First-principles data

- Ca4Se3Te [#8]: DFT-PBEsol D_calc 3.003 g/cm³, average nearest-neighbour interatomic distance 2.836 Å, a 15.57 Å, lattice constant b 4.688 Å, unit cell dimension c 8.089 Å, conventional unit-cell parameter β 100.5 degrees
- Ga2InSc3N6 [#156], -3.6% equibiaxial strain in (0001), other strain components zero: r²SCAN+rVV10+SOC strain energy 53.60 meV per atom, direction-averaged in-plane stress σ_ip (positive for tension) -23.84 GPa
- CrZnLiF6 [#163]: PBE+U E_form -2.94 eV atom⁻¹
- Al2PtMn6 [#189], pressure: 10 GPa: DFT-PBEsol (remark: doubtful) cell volume per atom 11.3 Å3/atom